DFT results

Cd3ZnHgSeTe4 (space group C222) by DFT (PBEsol) (remark: doubtful: it includes the strain energy of another functional's geometry) -> formation energy from the elements -0.35 eV atom⁻¹
Sn4Se3S5 (space group Cm) by PBE+D3(BJ) -> formation energy from the elements -0.48 eV atom⁻¹
As2 Ge1 Mg1 (space group I4̄2d) by PET-OMat-S (machine-learned potential) -> formation energy from the elements -0.26 eV atom⁻¹
Sn3O4 (space group P42/mbc) by r2SCAN meta-GGA -> formation energy from the elements -1.57 eV atom⁻¹
ordered K₀.₅Na₀.₅LiTe (space group Pmma) by DFT (PBE) (remark: doubtful: it includes the strain energy of another functional's geometry) -> formation energy from the elements -1.04 eV atom⁻¹
Hf3CN2 (space group P2/m) by LAK (remark: doubtful: it includes the strain energy of another functional's geometry) -> formation energy from the elements -1.63 eV atom⁻¹
ordered Hf₀.₄Zr₀.₆N (space group C2/m) by DFT (PBEsol) (remark: doubtful: it includes the strain energy of another functional's geometry) -> formation energy from the elements -1.93 eV atom⁻¹
ordered InP₀.₈As₀.₂ (space group Imm2) by SevenNet-0 (machine-learned potential) -> formation energy from the elements -0.22 eV atom⁻¹
Sb2 Se3, 2D sheet by DFT (PBEsol) -> formation energy from the elements -0.21 eV atom⁻¹
Si2Sb3AsO14 (space group P3) by r2SCAN meta-GGA -> formation energy from the elements -1.69 eV atom⁻¹
ordered In₀.₈₇₅Al₀.₁₂₅P₀.₂₅As₀.₇₅ (space group Pm) by DFT (PBE) -> formation energy from the elements -0.26 eV atom⁻¹
Ga3 Ti1 (space group Pm3̄m) by WC (remark: doubtful: it includes the strain energy of another functional's geometry) -> formation energy from the elements -0.36 eV atom⁻¹